First-principles data

Formula & Space group & Method & net magnetization [μB per atom] \\
\hline
BiMg$_{2}$VO$_{6}$ & Pnma & r2SCAN & 0.0 \\